compound & system & method & remark & result \\
\hline
Ru(0001)-(2×2) with 0.25 ML of O in hcp sites & C atom (bonded to H and 2 C, and to O of the surface) of intact adsorbed CpH, adsorbed at an areal density of 0.99/nm² & PBEsol ΔSCF on r²SCAN+rVV10 geometries & its lab check passed, but had no case like this; a bond of the surface opens & core-level C 1s binding energy (from the Fermi level, calibrated to one measured line) 285.70 eV \\
fluorinated monoclinic HfO2(-111), with 18.3 F per nm² & C atom (bonded to 3 H and N; C-N 1.45 Å; one of 2 alike) of intact adsorbed Hf(NEtMe)4, coverage 0.76 per nm² & PBEsol ΔSCF on r²SCAN+rVV10 geometries & its lab check passed, but had no case like this; the surface is metastable, as it has a lower form; a bond of the surface opens & core-level C 1s binding energy (from the vacuum level of the adsorbate-free surface, calibrated to one measured line) 291.88 eV \\
bare β-Si3N4(0001) & C atom (in C3H7O; bonded to 3 H and C; one of 2 alike) of reacted AlMe2(OiPr) (split into Al (on N), 2 × CH3 (on Si) and C3H7O (on Si)), coverage 0.67 per nm² & r²SCAN ΔSCF on r²SCAN+rVV10 geometries & its lab check passed, but had no case like this; the surface is metastable, as it has a lower form; other products may be lower & core-level C 1s binding energy (from the vacuum level of the adsorbate-free surface, calibrated to one measured line) 289.85 eV \\
SiO₂(101) (α-cristobalite, OSiMe3: 2.4 nm⁻², OH: 2.4 nm⁻²) & C atom (in CH2; bonded to 2 H, and to C and Si of the surface) of reacted CH2 (turned into C2H5 (with CH3 from the slab, on Si)), adsorbed at an areal density of 0.61/nm² & r²SCAN ΔSCF on r²SCAN+rVV10 geometries & its lab check passed, but had no case like this; one of several forms of this termination; other products may be lower & core-level C 1s binding energy (from the vacuum level of the adsorbate-free surface, calibrated to one measured line) 288.81 eV \\
dimerized Si(100) (2×1) with a monolayer of H, one on each dimer atom & C atom (in C9H17N2Zr; bonded to 3 H and N; one of 4 alike) of the adsorbed product of the step Si-H* + ZrCp(NMe2)3 → Si-Zr(C5H5)(NMe2)2* + HNMe2, adsorbed at an areal density of 0.85/nm² & r²SCAN ΔSCF on r²SCAN+rVV10 geometries & its lab check passed, but had no case like this; the product may have lower forms & core-level C 1s binding energy (from the vacuum level of the adsorbate-free surface, calibrated to one measured line) 290.56 eV \\